zincblende Si0.5Ge0.5, F at an interstitial site, chemically ordered alloy, total spin moment of 0 μ_B in the +1 charge state and 1 μ_B in the 0 charge state
functional: DD-r²SCAN
remark: the same atoms are lower as another defect; one charge is never the lowest (negative U); such values missed their lab check
emission width at 0 K (electron capture at charge +1): 0.09 eV
emission width at 0 K (hole capture at charge 0): 0.17 eV